Calculated properties

crystal; functional; minimum bond length from adsorbed-species carbon to surface platinum [Å]; longest C-C bond length in the adsorbate [Å]; d_C–O of the adsorbed species [Å]
CHC(O)CCHCHC adsorbed on Pt(111); rev-vdW-DF2; 1.97; 1.50; 1.22